DFT results

Calculations on a free-standing (001) film of 6 cation layers cut from tetragonal (P42/nmc) HfO2 (indexed on a 3.6 × 3.6 × 5.2 Å cell, with 1 × (O added as a peroxide) on each face per 25 Å² cell) with r2SCAN on r2SCAN+rVV10 geometries (remark: not checked against measurements) yield a ΔE_bulk of the parent phase relative to the m-phase (P21/c) of 147.5 meV per cation.
Calculations on a t-Hf0.5Zr0.5O2 (112) slab in vacuum (P42/nmc, 8 cation layers) (indexed using lattice parameters 3.6, 3.6 and 5.2 Å, alternating planes of hafnium and zirconium, uptake of 2 H2O per 37 Å² cell on each face) with one-shot HSE06 on r2SCAN+rVV10 orbitals and geometries (remark: not checked against measurements) yield a ΔE_bulk of the parent phase relative to the m-phase (P21/c) of 125.9 meV per cation.
Calculations on a t-ZrO2 (100) slab in vacuum (P42/nmc, 8 cation layers) (Miller indices refer to a 3.6 × 3.6 × 5.2 Å cell, 1×2 supercell, clean surfaces) with r2SCAN on r2SCAN+rVV10 geometries (remark: not checked against measurements) yield a ΔE_bulk of the parent phase relative to the m-phase (P21/c) of 79.8 meV per cation.